Computed values

## Cd4Hg2S3Se3 [No. 1], neutral cadmium vacancy (site 4 of 4), 24-atom cell, chemical potentials of the pure elements
PBE results
remark: doubtful: it includes the strain energy of another functional's geometry
ΔE_f: 3.27 eV

## sinoite (disilicon dinitride oxide), neutral oxygen vacancy, 40-atom cell, chemical potentials of the pure elements
MACE-MPA-0 (machine-learned potential) results
ΔE_f: 6.13 eV

## rock-salt tantalum carbide [No. 225], neutral carbon vacancy, Ta-rich limit, 32-atom supercell
PET-OMat-S (machine-learned potential) results
ΔE_f: -1.04 eV

## pyrite-type platinum diantimonide [No. 205], neutral antimony vacancy, Pt-rich limit, 24-atom supercell
MACE-MPA-0 (machine-learned potential) results
ΔE_f: 1.74 eV

## NbTi3Si4 [Pmmm], neutral Nb vacancy, 32-atom cell, from the pure elements
PBE results
ΔE_f: 1.58 eV

## ordered Hg0.8Zn0.2Te [No. 8], neutral mercury vacancy (site 4 of 4), 30-atom cell, chemical potentials of the pure elements
PBE results
remark: doubtful
ΔE_f: 1.41 eV

## LiCuIn2Se4 [No. 82], neutral copper vacancy, 32-atom cell, chemical potentials of the pure elements
PBEsol results
ΔE_f: 0.93 eV

## Hf2ZrS6, neutral zirconium vacancy in a sheet, 36-atom cell, chemical potentials of the pure elements
PET-OMat-S (machine-learned potential) results
ΔE_f: 6.98 eV

## Ag3Cd [P63/mmc], neutral Ag vacancy, 24-atom cell, Ag-rich
r²SCAN+D3(BJ) results
remark: doubtful: it includes the strain energy of another functional's geometry
ΔE_f: 0.80 eV

## graphite (carbon) [No. 194], neutral vacancy (site 1 of 2), 36-atom cell, chemical potentials of the pure elements
SCC-DFTB+LJ (tight binding) results
remark: doubtful: it includes the strain energy of another functional's geometry
ΔE_f: 8.17 eV

## PtInGa [No. 216], neutral platinum vacancy, 24-atom cell, chemical potentials of the pure elements
PBEsol results
ΔE_f: 1.75 eV

## HfZr5N6 [No. 12], neutral zirconium vacancy (site 2 of 3), 24-atom cell, chemical potentials of the pure elements
PBEsol results
ΔE_f: 3.33 eV

## TiVO3 [No. 161], neutral antisite titanium on the vanadium sublattice, 40-atom cell, chemical potentials of the pure elements
r2SCAN results
remark: not the ground state
ΔE_f: -0.78 eV

## TaMoSe4 [P-6m2], neutral Mo vacancy, 24-atom cell, from the pure elements
LDA results
remark: doubtful: it includes the strain energy of another functional's geometry
ΔE_f: 5.35 eV

## silicon carbide [No. 12], neutral silicon vacancy (3-fold site), Si-rich limit, 48-atom supercell
WC results
remark: doubtful: it includes the strain energy of another functional's geometry
ΔE_f: 2.92 eV

## Sn3PbSe4 [No. 221], neutral antisite lead on the selenium sublattice (next to 6 Sn), 32-atom cell, chemical potentials of the pure elements
PET-OMat-S (machine-learned potential) results
ΔE_f: 1.98 eV

## ordered Si0.5Ge0.25Sn0.25 [No. 115], neutral antisite silicon on the tin sublattice, 32-atom cell, chemical potentials of the pure elements
PBE results
remark: doubtful: it includes the strain energy of another functional's geometry
ΔE_f: -0.59 eV

## BiSbTe3, neutral Bi-on-Te antisite (next to 2 Bi and 1 Sb) in a sheet, 20-atom cell, from the pure elements
PBE results
ΔE_f: 1.10 eV

## niobium oxyphosphate [No. 129], neutral oxygen vacancy (next to 1 P), 28-atom cell, chemical potentials of the pure elements
PBE results
ΔE_f: 4.41 eV

## ZnAlGaSe4 [No. 82], neutral antisite gallium on the aluminum sublattice, 35-atom cell, chemical potentials of the pure elements
r2SCAN results
ΔE_f: 0.76 eV

## Ge3Si [P3m1], neutral Ge vacancy (site 2 of 6), 32-atom cell, Ge-rich
PBE results
ΔE_f: 2.13 eV

## Al5P2As2Sb [No. 44], neutral native antimony interstitial, 30-atom cell, chemical potentials of the pure elements
PBEsol results
ΔE_f: 3.37 eV

## BaSrTiSnO6 [No. 25], neutral hydrogen in an interstitial position, 30-atom cell, chemical potentials of the pure elements
LDA results
ΔE_f: 1.30 eV

## HfZr2SnS8 [No. 12], neutral native sulfur interstitial, 24-atom cell, chemical potentials of the pure elements
MS2 results
remark: doubtful: it includes the strain energy of another functional's geometry
ΔE_f: 0.39 eV

## ordered Si0.5Ge0.5 [No. 51], neutral antisite silicon on the germanium sublattice, Si-rich limit, 32-atom supercell under -1.2% (100) biaxial strain ({110} of the parent cubic lattice)
PBEsol results
ΔE_f: 0.01 eV

## shandite Co3In2S2, neutral hydrogen in an interstitial position, 28-atom cell, chemical potentials of the pure elements
PBEsol results
ΔE_f: 0.01 eV

## GeSi3C3Sn [No. 156], neutral silicon vacancy (site 3 of 3), 32-atom cell, chemical potentials of the pure elements
PBE results
remark: doubtful: it includes the strain energy of another functional's geometry
ΔE_f: 3.84 eV

## PtPd2NiSi4 [No. 6], neutral silicon vacancy (site 3 of 4), 32-atom cell, chemical potentials of the pure elements
PET-MAD-S 1.6 (machine-learned potential) results
ΔE_f: 0.98 eV

## SrCu2S2 [No. 139], neutral hydrogen in an interstitial position, 45-atom cell, chemical potentials of the pure elements
LDA results
remark: doubtful: it includes the strain energy of another functional's geometry
ΔE_f: 1.37 eV

## chalcopyrite AgGaS2 [I-42d], neutral Ag interstitial, 32-atom cell, from the pure elements
SevenNet-0 (machine-learned potential) results
ΔE_f: 1.24 eV

## silicon [No. 2], neutral lithium in an interstitial position, 32-atom cell, chemical potentials of the pure elements
PBEsol results
ΔE_f: -0.29 eV

## aluminum arsenide [No. 119], neutral arsenic vacancy, -1% biaxial (001) strain, 32-atom supercell, Al-rich conditions
PBE+D4 results
remark: doubtful: it includes the strain energy of another functional's geometry
ΔE_f: 3.06 eV